Relaxed structures from a DFT study of Ti at the coincidence interface of Rh(111) with two sheets of graphene

They can include metastable forms and reference structures, such as a clean host or a free molecule. Learned potentials proposed many of the starting structures, and made any amorphous part.

A periodic cell (Rh107Ti), relaxed in r2SCAN+rVV10:
108
Lattice="11.362 0 0 0 11.362 0 0 0 11.362" pbc="T T T"
Rh 3.796 0.001 0.001
Ti 7.575 0 0
Rh 11.353 -0.001 0
Rh 1.893 1.893 0
Rh 5.689 1.886 -0.001
Rh 9.46 1.885 0
Rh 0.016 3.804 0
Rh 3.77 3.804 0
Rh 7.574 3.778 0
Rh 1.893 5.681 0
Rh 5.682 5.681 0
Rh 9.466 5.681 0
Rh 0.016 7.557 0
Rh 3.77 7.557 0
Rh 7.574 7.584 0
Rh 1.893 9.469 0
Rh 5.688 9.477 0
Rh 9.46 9.476 0.001
Rh 1.893 0 1.892
Rh 5.688 0 1.886
Rh 9.461 0 1.886
Rh 3.79 1.893 1.893
Rh 7.574 1.886 1.886
Rh 11.359 1.893 1.894
Rh 1.893 3.786 1.898
Rh 5.681 3.784 1.893
Rh 9.468 3.784 1.893
Rh 3.788 5.68 1.898
Rh 7.574 5.681 1.892
Rh 11.36 5.681 1.898
Rh 1.893 7.575 1.898
Rh 5.681 7.577 1.893
Rh 9.468 7.577 1.894
Rh 3.789 9.468 1.893
Rh 7.575 9.476 1.886
Rh 11.359 9.469 1.894
Rh 0.016 0 3.804
Rh 3.77 0 3.804
Rh 7.574 0 3.779
Rh 1.893 1.898 3.786
Rh 5.681 1.893 3.785
Rh 9.467 1.893 3.785
Rh 3.789 3.785 3.786
Rh 7.574 3.804 3.805
Rh 11.359 3.785 3.785
Rh 1.893 5.681 3.789
Rh 5.676 5.681 3.786
Rh 9.472 5.681 3.787
Rh 3.789 7.576 3.785
Rh 7.574 7.557 3.805
Rh 11.359 7.577 3.786
Rh 1.893 9.463 3.786
Rh 5.681 9.468 3.785
Rh 9.467 9.469 3.785
Rh 1.893 0 5.681
Rh 5.682 -0.001 5.681
Rh 9.467 0 5.681
Rh 3.788 1.897 5.681
Rh 7.574 1.892 5.681
Rh 11.36 1.898 5.682
Rh 1.893 3.789 5.681
Rh 5.676 3.786 5.681
Rh 9.472 3.786 5.681
Rh 0.001 5.681 5.681
Rh 3.785 5.681 5.681
Rh 7.574 5.681 5.681
Rh 1.893 7.573 5.681
Rh 5.676 7.576 5.681
Rh 9.472 7.576 5.681
Rh 3.788 9.464 5.681
Rh 7.574 9.469 5.681
Rh 11.36 9.464 5.681
Rh 0.016 0 7.558
Rh 3.77 -0.001 7.558
Rh 7.575 0 7.583
Rh 1.893 1.898 7.576
Rh 5.681 1.892 7.577
Rh 9.467 1.893 7.578
Rh 3.789 3.785 7.577
Rh 7.574 3.804 7.558
Rh 11.359 3.785 7.577
Rh 1.893 5.681 7.573
Rh 5.676 5.681 7.576
Rh 9.472 5.681 7.576
Rh 3.789 7.577 7.577
Rh 7.574 7.557 7.558
Rh 11.359 7.577 7.577
Rh 1.893 9.464 7.576
Rh 5.681 9.469 7.577
Rh 9.468 9.468 7.578
Rh 1.894 0 9.47
Rh 5.688 0 9.476
Rh 9.46 0 9.476
Rh 3.79 1.893 9.468
Rh 7.574 1.886 9.476
Rh 11.359 1.893 9.469
Rh 1.893 3.786 9.464
Rh 5.68 3.784 9.468
Rh 9.467 3.784 9.469
Rh 3.788 5.681 9.464
Rh 7.574 5.681 9.47
Rh 11.36 5.681 9.464
Rh 1.893 7.576 9.464
Rh 5.681 7.577 9.469
Rh 9.467 7.577 9.469
Rh 3.79 9.468 9.469
Rh 7.574 9.476 9.476
Rh 11.359 9.468 9.469

A periodic cell (Rh108Ti), relaxed in r2SCAN+rVV10:
109
Lattice="11.362 0 0 0 11.362 0 0 0 11.362" pbc="T T T"
Rh 0.017 0.035 0.034
Rh 0.017 3.752 0.034
Ti 1.571 1.896 1.896
Rh 3.973 1.893 1.892
Rh 7.583 1.894 1.893
Rh 10.754 1.894 1.891
Rh 5.7 3.811 1.893
Rh 9.39 3.921 1.891
Rh 1.956 4.13 1.892
Rh 3.871 5.735 1.891
Rh 7.551 5.705 1.892
Rh 11.333 5.716 1.893
Rh 1.904 7.576 1.892
Rh 5.696 7.575 1.891
Rh 9.463 7.575 1.893
Rh 3.871 9.415 1.892
Rh 7.55 9.444 1.893
Rh 11.333 9.436 1.893
Rh 1.956 11.023 1.892
Rh 9.388 11.23 1.892
Rh 5.701 11.339 1.892
Rh 0.018 0.036 3.75
Rh 5.7 1.894 3.808
Rh 0.017 3.752 3.751
Rh 3.793 3.797 3.794
Rh 7.568 3.8 3.798
Rh 1.899 5.723 3.842
Rh 5.694 5.692 3.801
Rh 9.467 5.693 3.799
Rh 3.803 7.575 3.8
Rh 7.579 7.575 3.788
Rh 11.358 7.575 3.796
Rh 1.899 9.428 3.842
Rh 5.694 9.458 3.801
Rh 9.467 9.457 3.799
Rh 3.794 11.355 3.795
Rh 7.568 11.35 3.798
Rh 9.39 1.894 3.919
Rh 1.956 1.894 4.129
Rh 3.872 1.894 5.734
Rh 7.551 1.894 5.704
Rh 11.332 1.895 5.714
Rh 1.9 3.845 5.721
Rh 5.694 3.803 5.69
Rh 9.466 3.801 5.692
Rh 3.802 5.693 5.691
Rh 7.582 5.687 5.685
Rh 11.354 5.687 5.685
Rh 1.896 7.575 5.692
Rh 5.692 7.575 5.689
Rh 9.472 7.576 5.679
Rh 3.802 9.457 5.691
Rh 7.582 9.463 5.684
Rh 11.355 9.464 5.685
Rh 1.899 11.305 5.72
Rh 5.694 11.348 5.691
Rh 9.467 11.349 5.692
Rh 1.904 1.895 7.573
Rh 5.696 1.895 7.574
Rh 9.463 1.893 7.573
Rh 3.802 3.802 7.574
Rh 7.579 3.792 7.573
Rh 11.358 3.798 7.573
Rh 1.896 5.694 7.573
Rh 5.691 5.691 7.573
Rh 9.473 5.681 7.573
Rh 0.002 7.576 7.573
Rh 3.789 7.574 7.573
Rh 7.589 7.576 7.573
Rh 1.895 9.457 7.574
Rh 5.692 9.459 7.573
Rh 9.472 9.469 7.573
Rh 3.802 11.348 7.573
Rh 7.579 11.358 7.573
Rh 11.358 11.352 7.574
Rh 3.871 1.893 9.414
Rh 7.551 1.895 9.441
Rh 11.333 1.895 9.434
Rh 1.899 3.844 9.426
Rh 1.899 11.307 9.426
Rh 5.694 3.803 9.456
Rh 9.467 3.8 9.455
Rh 3.802 5.693 9.456
Rh 7.582 5.688 9.461
Rh 11.356 5.687 9.461
Rh 1.897 7.575 9.454
Rh 5.692 7.575 9.457
Rh 9.472 7.576 9.467
Rh 3.803 9.457 9.455
Rh 7.582 9.463 9.462
Rh 11.356 9.463 9.461
Rh 5.695 11.347 9.456
Rh 9.467 11.349 9.455
Rh 1.955 1.893 11.022
Rh 9.389 1.894 11.226
Rh 5.7 1.895 11.338
Rh 7.567 3.8 11.348
Rh 1.9 5.723 11.305
Rh 5.695 5.692 11.344
Rh 9.467 5.694 11.347
Rh 3.802 7.576 11.347
Rh 11.358 7.576 11.35
Rh 1.899 9.428 11.304
Rh 5.694 9.457 11.344
Rh 9.466 9.457 11.347
Rh 7.567 11.35 11.348
Rh 3.794 3.796 11.352
Rh 7.579 7.575 11.358
Rh 3.795 11.355 11.351

A periodic cell (C64Rh90Ti), relaxed in r2SCAN+rVV10 with the first 45 atoms held:
155
Lattice="9.3746 2.3196 0 -6.6962 6.9589 0 0 0 22.1977" pbc="T T T"
C -3.356 3.497 15.655
C 5.347 3.485 15.655
C 4 3.873 15.656
C 6.356 4.457 15.656
C 3.663 5.233 15.655
C 4.673 6.205 15.656
C 5.68 2.144 15.91
C 3.005 2.914 15.913
C 7.684 4.075 15.913
C -2.361 4.456 15.91
C 2.336 5.615 15.91
C 4.34 7.546 15.913
C 4.676 1.186 16.094
C 3.344 1.572 16.113
C 7.012 1.767 16.105
C -0.698 2.72 16.113
C 8.012 2.727 16.094
C 1.674 3.304 16.094
C -1.03 4.066 16.094
C 1.343 4.65 16.105
C -2.7 5.798 16.105
C -4.032 6.185 16.094
C 2.008 6.963 16.094
C 3.008 7.923 16.113
C 2.346 0.584 16.37
C 0.992 0.979 16.419
C 0.657 2.349 16.37
C 9.347 2.323 16.37
C -0.012 5.023 16.354
C -0.347 6.391 16.391
C -1.7 6.785 16.354
C 0.67 7.366 16.354
Rh 0.968 2.531 18.628
Rh 9.034 2.502 18.628
Rh -0.329 4.842 18.623
Rh -4.348 7.182 18.628
Rh -1.699 7.15 18.623
Rh 0.985 7.182 18.623
Rh -1.703 2.513 18.7
Rh 3.668 2.546 18.7
Rh 6.334 2.536 18.697
Rh -3.027 4.827 18.697
Rh 5.01 4.845 18.724
Rh 2.348 4.853 18.697
Rh 3.69 7.157 18.7
Rh 0.993 0.98 0.806
Rh 3.677 0.978 0.805
Rh -3.028 3.298 0.803
Rh -0.35 3.304 0.808
Rh 2.331 3.298 0.805
Rh 5.011 3.299 0.805
Rh 7.685 3.3 0.805
Rh -4.362 5.615 0.812
Rh -1.686 5.619 0.797
Rh 0.989 5.618 0.797
Rh 3.666 5.612 0.809
Rh -0.348 7.938 0.8
Rh 2.326 7.937 0.809
Rh -1.683 2.524 3.005
Rh 0.987 2.526 3.006
Rh 3.664 2.527 3.004
Rh 6.353 2.523 3
Rh 9.029 2.514 2.99
Rh -0.352 4.841 3
Rh 5.013 4.845 2.998
Rh -3.037 4.855 2.986
Rh 2.336 4.851 2.985
Rh -4.369 7.171 3.006
Rh -1.689 7.165 3
Rh 0.99 7.161 3
Rh 3.67 7.167 3.006
Rh -0.351 1.764 5.201
Rh 2.32 1.761 5.2
Rh 5.008 1.755 5.204
Rh -1.682 4.07 5.2
Rh 0.982 4.07 5.198
Rh 3.668 4.075 5.205
Rh 6.355 4.079 5.199
Rh -5.701 6.393 5.203
Rh -3.026 6.391 5.204
Rh -0.349 6.382 5.199
Rh 2.327 6.396 5.202
Rh 5.006 6.388 5.201
Rh 0.99 8.712 5.203
Rh 0.974 0.995 7.36
Rh 3.652 1 7.361
Rh -3.009 3.308 7.368
Ti -0.348 3.298 7.449
Rh 2.308 3.292 7.367
Rh 5.033 3.306 7.366
Rh 7.692 3.323 7.367
Rh -4.353 5.6 7.363
Rh -1.674 5.602 7.368
Rh 0.987 5.596 7.366
Rh 3.646 5.615 7.366
Rh -0.359 7.917 7.364
Rh 2.339 7.961 7.359
Rh -1.683 2.531 9.525
Rh 0.978 2.525 9.525
Rh 3.681 2.527 9.515
Rh 6.354 2.509 9.511
Rh 9.03 2.534 9.516
Rh -3.019 4.848 9.522
Rh -0.353 4.837 9.523
Rh 2.31 4.832 9.52
Rh 4.998 4.844 9.521
Rh -4.361 7.162 9.502
Rh -1.697 7.177 9.505
Rh 0.994 7.169 9.497
Rh 3.665 7.165 9.504
C -3.285 3.516 12.545
C 5.417 3.51 12.537
C 5.082 4.867 12.471
C 3.739 5.256 12.529
C -1.614 1.774 12.643
C 4.412 2.544 12.602
C 3.072 2.933 12.606
C -1.947 3.129 12.629
C 6.755 3.125 12.623
C 2.735 4.29 12.596
C -3.62 4.869 12.613
C -4.962 5.256 12.623
C 3.405 6.609 12.607
C 0.059 0.035 12.721
C 2.404 0.614 12.705
C 4.747 1.194 12.732
C -0.276 1.388 12.715
C 7.089 1.775 12.745
C 2.069 1.968 12.691
C 0.73 2.355 12.716
C -0.944 4.094 12.749
C 1.4 4.676 12.729
C -2.617 5.832 12.739
C -5.297 6.606 12.7
C 2.068 6.994 12.734
C -2.953 7.186 12.743
C 0.395 3.709 12.752
C -1.279 5.446 12.802
C 1.065 6.028 12.792
C -0.275 6.414 12.848
C -0.611 7.767 12.797
C 1.732 8.347 12.756
Rh -0.339 1.75 20.843
Rh 2.324 1.747 20.842
Rh 5.011 1.739 20.833
Rh -1.677 4.08 20.833
Rh 0.986 4.061 20.824
Rh 3.661 4.066 20.842
Rh 6.361 4.067 20.842
Rh -5.704 6.399 20.846
Rh -3.037 6.402 20.823
Rh -0.349 6.392 20.823
Rh 2.318 6.401 20.836
Rh 5.003 6.403 20.845
Rh 1.005 8.711 20.824

A periodic cell (C64Rh90Ti), relaxed in r2SCAN+rVV10 with the first 45 atoms held:
155
Lattice="9.3746 2.3196 0 -6.6962 6.9589 0 0 0 22.1977" pbc="T T T"
C -3.356 3.497 15.655
C 5.347 3.485 15.655
C 4 3.873 15.656
C 6.356 4.457 15.656
C 3.663 5.233 15.655
C 4.673 6.205 15.656
C 5.68 2.144 15.91
C 3.005 2.914 15.913
C 7.684 4.075 15.913
C -2.361 4.456 15.91
C 2.336 5.615 15.91
C 4.34 7.546 15.913
C 4.676 1.186 16.094
C 3.344 1.572 16.113
C 7.012 1.767 16.105
C -0.698 2.72 16.113
C 8.012 2.727 16.094
C 1.674 3.304 16.094
C -1.03 4.066 16.094
C 1.343 4.65 16.105
C -2.7 5.798 16.105
C -4.032 6.185 16.094
C 2.008 6.963 16.094
C 3.008 7.923 16.113
C 2.346 0.584 16.37
C 0.992 0.979 16.419
C 0.657 2.349 16.37
C 9.347 2.323 16.37
C -0.012 5.023 16.354
C -0.347 6.391 16.391
C -1.7 6.785 16.354
C 0.67 7.366 16.354
Rh 0.968 2.531 18.628
Rh 9.034 2.502 18.628
Rh -0.329 4.842 18.623
Rh -4.348 7.182 18.628
Rh -1.699 7.15 18.623
Rh 0.985 7.182 18.623
Rh -1.703 2.513 18.7
Rh 3.668 2.546 18.7
Rh 6.334 2.536 18.697
Rh -3.027 4.827 18.697
Rh 5.01 4.845 18.724
Rh 2.348 4.853 18.697
Rh 3.69 7.157 18.7
Rh 0.991 0.978 0.812
Rh 3.675 0.976 0.802
Rh -3.025 3.297 0.81
Rh -0.349 3.304 0.802
Rh 2.329 3.3 0.805
Rh 5.007 3.296 0.809
Rh 7.686 3.296 0.806
Rh -4.364 5.617 0.805
Rh -1.687 5.619 0.799
Rh 0.99 5.617 0.8
Rh 3.669 5.619 0.809
Rh -0.347 7.936 0.8
Rh 2.326 7.933 0.802
Rh -1.698 2.528 2.99
Rh 0.988 2.52 3.006
Rh 3.675 2.531 2.99
Rh 6.354 2.522 3.001
Rh 9.031 2.526 3.006
Rh -0.351 4.841 2.999
Rh 2.323 4.84 3
Rh 5.008 4.845 2.999
Rh -3.028 4.852 3.001
Rh -4.37 7.169 3.006
Rh -1.69 7.168 2.999
Rh 0.995 7.164 2.999
Rh 3.671 7.155 2.989
Rh -0.343 1.748 5.202
Rh 2.321 1.748 5.202
Rh 5.006 1.754 5.205
Rh -1.689 4.071 5.204
Rh 0.989 4.063 5.198
Rh 3.666 4.077 5.202
Rh 6.343 4.068 5.202
Rh -5.706 6.401 5.201
Rh -3.037 6.397 5.198
Rh -0.35 6.392 5.204
Rh 2.33 6.392 5.204
Rh 5.012 6.392 5.201
Rh 0.998 8.716 5.198
Ti 0.989 0.979 7.449
Rh 3.646 0.971 7.365
Rh -3.015 3.279 7.365
Rh -0.334 3.282 7.365
Rh 2.325 3.276 7.364
Rh 4.983 3.297 7.365
Rh 7.706 3.308 7.365
Rh -4.386 5.633 7.364
Rh -1.707 5.637 7.363
Rh 0.982 5.594 7.364
Rh 3.678 5.64 7.364
Rh -0.325 7.944 7.364
Rh 2.334 7.96 7.365
Rh -1.678 2.52 9.523
Rh 0.985 2.515 9.523
Rh 3.655 2.514 9.522
Rh 6.343 2.519 9.505
Rh 9.031 2.526 9.524
Rh -3.025 4.846 9.503
Rh 2.324 4.846 9.504
Rh 5.005 4.843 9.517
Rh -0.366 4.853 9.505
Rh 0.987 7.144 9.505
Rh -4.375 7.169 9.525
Rh -1.674 7.171 9.506
Rh 3.664 7.177 9.522
C 5.292 3.472 12.536
C 4.957 4.829 12.474
C 3.614 5.217 12.543
C 5.965 5.797 12.536
C 4.287 2.506 12.613
C 2.947 2.895 12.636
C -2.071 3.09 12.61
C 6.631 3.086 12.604
C 7.637 4.055 12.622
C 2.611 4.251 12.622
C -3.745 4.83 12.611
C 3.28 6.57 12.613
C 4.287 7.536 12.625
C 2.279 0.575 12.726
C 4.622 1.155 12.733
C -0.401 1.349 12.709
C 6.964 1.735 12.726
C 1.945 1.93 12.719
C 0.605 2.317 12.73
C 9.309 2.316 12.719
C -1.069 4.056 12.737
C 1.275 4.637 12.744
C -2.742 5.793 12.734
C -5.422 6.567 12.71
C 1.943 6.955 12.733
C 1.607 8.308 12.743
C 0.27 3.67 12.758
C -1.404 5.407 12.793
C 0.94 5.989 12.795
C -0.4 6.375 12.845
C -3.078 7.147 12.751
C -0.736 7.728 12.787
Rh -0.34 1.749 20.843
Rh 2.324 1.747 20.843
Rh 5.011 1.74 20.832
Rh -1.678 4.08 20.833
Rh 0.986 4.059 20.823
Rh 3.661 4.067 20.845
Rh 6.357 4.066 20.846
Rh -5.706 6.401 20.843
Rh -3.035 6.403 20.823
Rh -0.348 6.392 20.824
Rh 2.319 6.396 20.832
Rh 5.01 6.401 20.845
Rh 1.005 8.712 20.823

A periodic cell (C64Rh90Ti), relaxed in r2SCAN+rVV10 with the first 45 atoms held:
155
Lattice="9.3746 2.3196 0 -6.6962 6.9589 0 0 0 22.1977" pbc="T T T"
C -3.356 3.497 15.655
C 5.347 3.485 15.655
C 4 3.873 15.656
C 6.356 4.457 15.656
C 3.663 5.233 15.655
C 4.673 6.205 15.656
C 5.68 2.144 15.91
C 3.005 2.914 15.913
C 7.684 4.075 15.913
C -2.361 4.456 15.91
C 2.336 5.615 15.91
C 4.34 7.546 15.913
C 4.676 1.186 16.094
C 3.344 1.572 16.113
C 7.012 1.767 16.105
C -0.698 2.72 16.113
C 8.012 2.727 16.094
C 1.674 3.304 16.094
C -1.03 4.066 16.094
C 1.343 4.65 16.105
C -2.7 5.798 16.105
C -4.032 6.185 16.094
C 2.008 6.963 16.094
C 3.008 7.923 16.113
C 2.346 0.584 16.37
C 0.992 0.979 16.419
C 0.657 2.349 16.37
C 9.347 2.323 16.37
C -0.012 5.023 16.354
C -0.347 6.391 16.391
C -1.7 6.785 16.354
C 0.67 7.366 16.354
Rh 0.968 2.531 18.628
Rh 9.034 2.502 18.628
Rh -0.329 4.842 18.623
Rh -4.348 7.182 18.628
Rh -1.699 7.15 18.623
Rh 0.985 7.182 18.623
Rh -1.703 2.513 18.7
Rh 3.668 2.546 18.7
Rh 6.334 2.536 18.697
Rh -3.027 4.827 18.697
Rh 5.01 4.845 18.724
Rh 2.348 4.853 18.697
Rh 3.69 7.157 18.7
Rh 0.991 0.981 0.806
Rh 3.678 0.979 0.803
Rh -3.032 3.296 0.81
Rh -0.349 3.303 0.803
Rh 2.332 3.299 0.811
Rh 5.011 3.298 0.803
Rh 7.687 3.298 0.809
Rh -4.365 5.621 0.812
Rh -1.684 5.617 0.804
Rh 0.993 5.617 0.797
Rh 3.669 5.616 0.803
Rh -0.346 7.938 0.801
Rh 2.327 7.933 0.806
Rh -1.681 2.522 3.005
Rh 0.993 2.524 3.006
Rh 3.665 2.528 3.005
Rh 6.35 2.524 3.001
Rh 9.032 2.526 3.006
Rh -3.026 4.849 3.002
Rh -0.36 4.85 2.985
Rh 2.326 4.841 3.001
Rh 5.019 4.852 2.984
Rh -4.366 7.155 2.991
Rh -1.69 7.171 3.001
Rh 0.992 7.162 3
Rh 3.669 7.164 3.005
Rh -0.34 1.759 5.201
Rh 2.33 1.766 5.202
Rh 4.999 1.76 5.2
Rh -1.691 4.069 5.201
Rh 0.998 4.072 5.198
Rh 3.663 4.07 5.202
Rh 6.345 4.073 5.206
Rh -5.703 6.393 5.206
Rh -3.021 6.393 5.201
Rh -0.348 6.392 5.205
Rh 2.331 6.381 5.199
Rh 5.007 6.395 5.203
Rh 0.99 8.711 5.203
Rh 0.996 1.002 7.363
Rh 3.652 0.996 7.364
Rh -3.052 3.295 7.367
Rh -0.327 3.308 7.363
Rh 4.988 3.294 7.371
Rh 7.713 3.304 7.364
Rh -4.359 5.641 7.363
Rh -1.675 5.599 7.363
Rh 1.009 5.601 7.368
Rh 3.667 5.597 7.369
Rh 2.322 7.915 7.362
Rh -0.364 7.961 7.364
Ti 2.331 3.298 7.452
Rh -1.696 2.526 9.508
Rh 0.989 2.527 9.524
Rh 3.663 2.522 9.529
Rh 6.369 2.526 9.514
Rh 9.028 2.507 9.509
Rh -0.343 4.839 9.515
Rh 2.324 4.832 9.528
Rh 4.996 4.838 9.538
Rh -3.029 4.854 9.503
Rh -4.367 7.182 9.518
Rh -1.679 7.16 9.499
Rh 0.981 7.168 9.505
Rh 3.67 7.174 9.508
C -3.346 3.5 12.536
C 5.355 3.493 12.536
C 5.02 4.85 12.468
C 3.678 5.239 12.535
C -1.675 1.757 12.615
C 4.351 2.527 12.617
C 3.011 2.917 12.63
C -2.008 3.112 12.611
C 6.694 3.107 12.605
C 2.674 4.272 12.616
C -3.681 4.852 12.61
C -5.024 5.238 12.615
C 3.344 6.592 12.603
C -0.003 0.018 12.7
C 2.343 0.597 12.712
C 4.686 1.177 12.739
C -0.337 1.372 12.691
C 7.027 1.757 12.732
C 2.008 1.951 12.705
C 0.668 2.338 12.714
C -1.006 4.077 12.741
C 1.339 4.659 12.743
C -2.679 5.815 12.74
C -5.359 6.589 12.692
C 2.007 6.977 12.728
C 1.671 8.33 12.738
C 0.334 3.692 12.755
C -1.341 5.429 12.802
C 1.003 6.011 12.797
C -3.014 7.168 12.751
C -0.672 7.75 12.797
C -0.336 6.397 12.851
Rh -0.339 1.749 20.843
Rh 2.325 1.746 20.843
Rh 5.011 1.739 20.832
Rh -1.68 4.08 20.836
Rh 0.985 4.059 20.824
Rh 3.66 4.065 20.843
Rh 6.361 4.069 20.842
Rh -5.706 6.4 20.843
Rh -3.032 6.4 20.826
Rh -0.349 6.392 20.824
Rh 2.317 6.397 20.832
Rh 5.008 6.408 20.845
Rh 1.005 8.713 20.825

A periodic cell (C64Rh90Ti), relaxed in r2SCAN+rVV10 with the first 45 atoms held:
155
Lattice="9.3746 2.3196 0 -6.6962 6.9589 0 0 0 22.1977" pbc="T T T"
C -3.356 3.497 15.655
C 5.347 3.485 15.655
C 4 3.873 15.656
C 6.356 4.457 15.656
C 3.663 5.233 15.655
C 4.673 6.205 15.656
C 5.68 2.144 15.91
C 3.005 2.914 15.913
C 7.684 4.075 15.913
C -2.361 4.456 15.91
C 2.336 5.615 15.91
C 4.34 7.546 15.913
C 4.676 1.186 16.094
C 3.344 1.572 16.113
C 7.012 1.767 16.105
C -0.698 2.72 16.113
C 8.012 2.727 16.094
C 1.674 3.304 16.094
C -1.03 4.066 16.094
C 1.343 4.65 16.105
C -2.7 5.798 16.105
C -4.032 6.185 16.094
C 2.008 6.963 16.094
C 3.008 7.923 16.113
C 2.346 0.584 16.37
C 0.992 0.979 16.419
C 0.657 2.349 16.37
C 9.347 2.323 16.37
C -0.012 5.023 16.354
C -0.347 6.391 16.391
C -1.7 6.785 16.354
C 0.67 7.366 16.354
Rh 0.968 2.531 18.628
Rh 9.034 2.502 18.628
Rh -0.329 4.842 18.623
Rh -4.348 7.182 18.628
Rh -1.699 7.15 18.623
Rh 0.985 7.182 18.623
Rh -1.703 2.513 18.7
Rh 3.668 2.546 18.7
Rh 6.334 2.536 18.697
Rh -3.027 4.827 18.697
Rh 5.01 4.845 18.724
Rh 2.348 4.853 18.697
Rh 3.69 7.157 18.7
Rh 0.991 0.978 0.809
Rh 3.675 0.979 0.802
Rh -3.03 3.299 0.803
Rh -0.353 3.301 0.81
Rh 2.332 3.297 0.805
Rh 5.011 3.299 0.809
Rh 7.685 3.296 0.805
Rh -4.367 5.616 0.808
Rh -1.689 5.621 0.803
Rh 0.994 5.616 0.804
Rh 3.672 5.615 0.802
Rh -0.346 7.938 0.797
Rh 2.327 7.933 0.805
Rh -1.676 2.529 2.989
Rh 0.994 2.522 3.006
Rh 3.669 2.525 3.005
Rh 6.348 2.525 3.001
Rh 9.026 2.526 3.006
Rh -3.029 4.845 3
Rh -0.351 4.844 3.001
Rh 2.314 4.849 2.985
Rh 5.007 4.841 2.999
Rh -4.365 7.167 3.005
Rh -1.688 7.154 2.984
Rh 0.99 7.168 3
Rh 3.669 7.164 3.004
Rh -0.353 1.752 5.206
Rh 2.339 1.76 5.201
Rh 5.007 1.762 5.199
Rh -1.692 4.076 5.201
Rh 0.987 4.07 5.2
Rh 3.676 4.069 5.201
Rh 6.338 4.067 5.201
Rh -5.706 6.39 5.205
Rh -3.026 6.392 5.203
Rh -0.345 6.392 5.201
Rh 2.33 6.39 5.204
Rh 5.008 6.379 5.199
Rh 0.978 8.716 5.198
Rh 1.014 0.982 7.359
Rh 3.673 1.001 7.365
Rh -3.035 3.275 7.368
Rh -0.374 3.294 7.36
Rh 2.35 3.305 7.365
Rh 7.664 3.292 7.368
Rh -4.378 5.594 7.363
Rh -1.682 5.639 7.362
Rh 1.005 5.599 7.362
Rh 3.685 5.601 7.37
Rh -0.368 7.955 7.366
Rh 2.313 7.958 7.362
Ti 5.007 3.298 7.455
Rh -1.7 2.52 9.522
Rh 0.971 2.52 9.502
Rh 3.671 2.524 9.528
Rh 6.347 2.521 9.529
Rh 9.041 2.525 9.511
Rh -0.356 4.844 9.495
Rh 2.33 4.829 9.521
Rh 5.007 4.841 9.537
Rh -3.027 4.863 9.505
Rh 0.996 7.149 9.499
Rh -4.372 7.155 9.508
Rh -1.686 7.178 9.514
Rh 3.654 7.172 9.516
C 4.964 4.822 12.488
C 5.971 5.79 12.543
C 4.294 2.499 12.622
C 2.954 2.889 12.633
C -2.064 3.083 12.615
C 6.638 3.079 12.615
C 5.299 3.465 12.552
C 7.644 4.048 12.623
C 2.618 4.244 12.626
C -3.738 4.823 12.607
C 3.621 5.21 12.551
C 3.287 6.563 12.611
C 4.294 7.529 12.613
C 2.286 0.568 12.701
C 4.629 1.148 12.74
C -0.394 1.343 12.692
C 6.971 1.728 12.735
C 1.951 1.923 12.697
C 0.612 2.31 12.71
C 9.315 2.309 12.697
C -1.062 4.048 12.742
C 1.282 4.63 12.749
C -2.736 5.786 12.734
C -5.415 6.561 12.684
C 1.95 6.948 12.734
C -3.071 7.14 12.744
C 1.614 8.301 12.737
C 0.277 3.663 12.757
C -1.397 5.4 12.801
C 0.947 5.982 12.804
C -0.729 7.721 12.799
C -0.393 6.368 12.854
Rh 2.324 1.746 20.842
Rh 5.012 1.738 20.834
Rh -0.339 1.751 20.843
Rh -1.675 4.084 20.836
Rh 0.983 4.058 20.826
Rh 3.66 4.062 20.843
Rh 6.36 4.068 20.843
Rh -5.707 6.401 20.844
Rh -3.034 6.401 20.823
Rh -0.345 6.389 20.826
Rh 2.316 6.397 20.833
Rh 5.006 6.404 20.842
Rh 1.005 8.713 20.823
